Au4SnSb (P1, #1) / r²SCAN / EFG Vzz (Sn): -6.72 ×10²¹ V/m² / asymmetry parameter η of the Sn EFG tensor: 0.94 / EFG Vzz (Sb): -8.33 ×10²¹ V/m² / asymmetry parameter η of the Sb EFG tensor: 0.10 / modulus of the antimony nuclear quadrupole coupling e²Qq/h: 109 MHz / position of the highest-frequency peak in the antimony NQR spectrum: 32.7 MHz
Zr3RhIrAuZn3 (P-6, #174) / r²SCAN / EFG Vzz (Zn): 3.12 ×10²¹ V/m² / asymmetry parameter η of the Zn EFG tensor: 0.73 / modulus of the zinc nuclear quadrupole coupling e²Qq/h: 9.20 MHz / position of the highest-frequency peak in the zinc NQR spectrum: 2.54 MHz
double perovskite Cs2KScCl6 / r2SCAN+rVV10 / EFG Vzz (Cs): 0.00 ×10²¹ V/m² / EFG Vzz (K): 0.00 ×10²¹ V/m² / EFG Vzz (Sc): 0.00 ×10²¹ V/m² / EFG Vzz (Cl): 4.22 ×10²¹ V/m² / asymmetry parameter η of the Cl EFG tensor: 0.00 / modulus of the chlorine nuclear quadrupole coupling e²Qq/h: 8.34 MHz
Y3ZrP4 (Cmmm, #65) / r²SCAN / EFG Vzz (Zr): 1.12 ×10²¹ V/m² / asymmetry parameter η of the Zr EFG tensor: 0.92 / modulus of the zirconium nuclear quadrupole coupling e²Qq/h: 4.78 MHz / position of the highest-frequency peak in the zirconium NQR spectrum: 1.28 MHz
Ba2AlBiSb (Pmmn, #59) / r2SCAN+rVV10 / EFG Vzz (Ba): -1.36 ×10²¹ V/m² / asymmetry parameter η of the Ba EFG tensor: 0.03 / modulus of the barium nuclear quadrupole coupling e²Qq/h: 7.76 MHz / position of the highest-frequency peak in the barium NQR spectrum: 3.88 MHz / EFG Vzz (Al): -2.23 ×10²¹ V/m² / asymmetry parameter η of the Al EFG tensor: 0.70
TlV3S5 (C2/m, #12) / r²SCAN / EFG Vzz (Tl): -6.59 ×10²¹ V/m² / asymmetry parameter η of the Tl EFG tensor: 0.90
Ba2Au6Sn3 (P-62m, #189) / r²SCAN / EFG Vzz (Ba): -0.64 ×10²¹ V/m² / asymmetry parameter η of the Ba EFG tensor: 0.00 / modulus of the barium nuclear quadrupole coupling e²Qq/h: 3.68 MHz / position of the highest-frequency peak in the barium NQR spectrum: 1.84 MHz / EFG Vzz (Sn): -5.75 ×10²¹ V/m² / asymmetry parameter η of the Sn EFG tensor: 0.70
Y2Mn4Al3C3 (C2/c, #15) / r²SCAN / EFG Vzz (Y): -2.66 ×10²¹ V/m² / asymmetry parameter η of the Y EFG tensor: 0.53